Calculated properties

a pyrite-type ruthenium ditelluride(001) slab (thickness t = 6.5 Å) was studied in PBE, where its mean distance to the nearest neighbour equals 2.586 Å, its distance between the film's outermost nuclei equals 4.795 Å and its shortest distance between two atoms equals 2.574 Å.
A sheet of PtTe (R-3m) (1 layer) was studied in PBE+D3(BJ), where its mean distance to the nearest neighbour equals 2.604 Å, its height between the outermost atoms equals 4.036 Å and its lattice constant a equals 3.940 Å.